DFT results

Calculations on NaAgAl2S4 [I-4] ((001)-plane biaxial strain: -1%) with r²SCAN yield a minimum optical phonon frequency ω_min at the Γ point (imaginary modes negative) of 59.25 1/cm.
With PET-MAD-S 1.6 (machine-learned potential), we obtain for In4SSe5 [C2/m] a formation energy from the elements of -0.63 eV per atom.
With HSE06, we obtain for Mg3Cd [Fm-3m] a formation energy from the elements of -0.03 eV per atom. Experiment gives Mg3Cd (D019, P63/mmc) a formation enthalpy of -0.058 eV/atom.
With HSE06, we obtain for BaPdGeSi2 [I4mm] a bulk modulus K of 79 GPa.
Calculations on BaMg2Au [Cmcm] with MACE-MPA-0 (machine-learned potential) yield a minimum optical phonon frequency ω_min at the Γ point (imaginary modes negative) of 43.88 1/cm.
Calculations on TaW2MoSi8 [Pmmm] with HSE06 yield a calculated electronic band gap of 0.00 eV.
With r²SCAN, we obtain for NbCu2 [P6/mmm] an a-axis length of 4.259 angstrom, a unit-cell parameter c of 2.586 angstrom, a density of 8.990 g/cm^3, a mean nearest-neighbour distance of 2.502 angstrom and an average distance from Cu to its 11 nearest neighbors of 2.656 angstrom.
Calculations on Al3GaC2O2 [Fmm2] (+1.6% axial strain in the [010] direction) with r²SCAN yield a first-shell Ga bond distance (max.) of 1.906 angstrom and a ⟨ε⊥⟩ of -0.466 %.
With GGA-PBEsol, we obtain for Sc2InAlN4 [Cmmm] (remark: doubtful) an εs of 44.7.
With SevenNet-l3i5 (machine-learned potential), we obtain for Ru2RhCo [P2/m] an average volume per atom of 13.3 Å³/atom.
With r2SCAN+D3(BJ)-ATM, we obtain for CaO3 [Aea2] a formation energy from the elements of -1.58 eV per atom.
With MS-PBEl, we obtain for Rb2In2PbSn [P4mm] (remark: doubtful) a near-Fermi-level density of states (DOS, window half-width ≈ 0.4 eV) of 0.289 states/eV per atom.